{"formula": "Zr2NbC2N", "sg": "No. 164", "xc": "OFR2", "N(E) within ~0.2 eV of EF [states/eV per atom]": 0.256}
{"formula": "CaBiBS4", "sg": "No. 12", "xc": "r2SCAN", "remark": "doubtful", "hole conductivity effective mass (directional harmonic mean) [mₑ]": 0.657}